Simulation summary

aluminum orthoniobate (P2/c)
functional: r²SCAN
volume per atom: 10.0 Å3/atom

Mg₂CdHgSe₄ (Cm)
functional: PET-OMat-S (machine-learned potential)
enthalpy of formation: -0.82 eV per atom

(112̄0)-oriented GeHfO₃ surface (R3m), film 5.8 angstroms in thickness
functional: GGA-PBEsol
calculated direct gap E_g,dir: 3.447 eV

(100)-oriented LaIr₂SnSb surface (P4/nmm), film 6.6 angstroms in thickness
functional: GGA-PBEsol
density of electronic states g(E) within roughly 0.2 eV on either side of the Fermi level: 0.720 states/eV per atom